hydroxylated β-Ga2O3(010), with 5.8 terminal OH and 5.8 bridging OH per nm², after adsorbing 5.8 HF per nm², 1.37 nm² cell by r2SCAN+rVV10 (remark: from a provisional projection; the starting surface has a lower form) → mean ICOHP per F-Ga bond, added F with 1 Ga neighbors -5.06 eV, ⟨ICOBI⟩(F–Ga), added F, CN_Ga = 1 0.42